Q: What does PBE0-D3(BJ)//ωB97X-D3(BJ) give for the gas-phase protolysis Cu(dmap)2 + CH3CH(CH3)OH → Cu(CH3CH(CH3)O)(dmap) + Hdmap (Hdmap: 1-dimethylamino-2-propanol, dmap: 1-dimethylamino-2-propoxide) (remark: the same calculation in ωB97M-V missed its lab check on activation energies; the saddle lies below the separated products)?
A: The activation enthalpy at 298 K (from separated reactants, doublet path) is -13.5 kJ/mol.

Q: What does PW6B95-D3(BJ)//ωB97X-D3(BJ) give for the gas-phase protolysis Pt(MeCp)(CH3)3 + CH3SH → Pt(CH3S)(MeCp)(CH3)2 + CH4 (remark: the same calculation in ωB97M-V missed its lab check on activation energies)?
A: The activation enthalpy at 298 K (from separated reactants, singlet path) is 131.2 kJ/mol.